Calculated properties

## Ba$_{8}$RhAs$_{3}$Br$_{4}$ (R$\bar{3}$m, rhombohedral)
HSE06 results
computed band gap with SOC: 1.85 eV

## WNi2RhPt2 (Pmc21)
r2SCAN results
computed band gap with SOC: 0.00 eV

## Ba$_{4}$Au$_{3}$Br (Cmmm, orthorhombic)
HSE06 results
computed band gap with SOC: 0.00 eV

## Hf3PdSb7 (Pnma)
r2SCAN results
computed band gap with SOC: 0.00 eV

## BiSn$_{3}$Te$_{4}$ (R$\bar{3}$m, rhombohedral)
r2SCAN+rVV10 results
computed band gap with SOC: 0.00 eV

## Ni$_{9}$GaSn$_{2}$ (P4/mmm, tetragonal)
r2SCAN results
computed band gap with SOC: 0.00 eV

## Hf2VFe5B2 (P4/mbm)
r2SCAN results
computed band gap with SOC: 0.00 eV

## Ti2FeIr (Fm-3m)
r2SCAN results
computed band gap with SOC: 0.00 eV

## Y$_{2}$Pt$_{3}$ZnSn$_{4}$ (P$\bar{4}$m2, tetragonal)
r2SCAN results
computed band gap with SOC: 0.00 eV

## Sc6Te3Se2S (C2/m)
HSE06 results
computed band gap with SOC: 0.00 eV

## HfMnFe$_{4}$ (F$\bar{4}$3m, cubic)
r2SCAN results
computed band gap with SOC: 0.00 eV

## Sc$_{3}$Sn (P6$_{3}$/mmc, hexagonal)
r2SCAN results
computed band gap with SOC: 0.00 eV

## NbAuB (Cmcm, orthorhombic)
r2SCAN results
computed band gap with SOC: 0.00 eV

## Ta$_{6}$Al$_{7}$ (R$\bar{3}$m, rhombohedral)
r2SCAN results
computed band gap with SOC: 0.00 eV

## BiSn$_{4}$Te$_{7}$ (P$\bar{3}$m1, trigonal)
r2SCAN+rVV10 results
computed band gap with SOC: 0.00 eV

## TaCoNi2 (I4/mmm)
r2SCAN results
computed band gap with SOC: 0.00 eV

## FeSbTe (Pmn21)
r2SCAN results
computed band gap with SOC: 0.00 eV

## Pd$_{3}$GaBi$_{2}$ (Cmc2$_{1}$, orthorhombic)
r2SCAN results
computed band gap with SOC: 0.00 eV

## HfNiPtCu (I-4m2)
r2SCAN results
computed band gap with SOC: 0.00 eV

## IrGa (P213)
r2SCAN results
computed band gap with SOC: 0.00 eV

## TaNb3Ni2 (Fmm2)
r2SCAN results
computed band gap with SOC: 0.00 eV

## Hf$_{3}$TiAs$_{2}$P$_{2}$ (P3m1, trigonal)
r2SCAN results
computed band gap with SOC: 0.00 eV

## orthorhombic In4Au2Nd (Pnma)
r2SCAN results
remark: 4f levels left out
computed band gap with SOC: 0.00 eV

## Ba$_{2}$Sr$_{3}$CaMg$_{2}$Si$_{4}$O$_{16}$ (Pm, monoclinic)
HSE06 results
computed band gap with SOC: 6.66 eV